At the rev-vdW-DF2 level, an isolated B atom on bare Ge(100) with tilted surface dimers in p(2×2) order (remark: the same calculation in r2SCAN+rVV10 missed its lab check on barriers; the adatom is metastable, as it's lower once it enters or rearranges the surface; it may sink or react before it hops) shows a ΔE_hop, second easiest direction of 0.634 eV.